{"compound": "ScNbO4", "space_group": "Cmmm, No. 65", "method": "r2SCAN meta-GGA", "mass per unit volume [g/cm3]": 4.71, "ΔE vs. competing phases [meV atom⁻¹]": 58, "atomisation energy per atom [eV atom⁻¹]": 6.94}
{"compound": "LiNbF6", "space_group": "R-3, No. 148", "method": "r2SCAN meta-GGA", "formation energy per atom [eV atom⁻¹]": -3.38}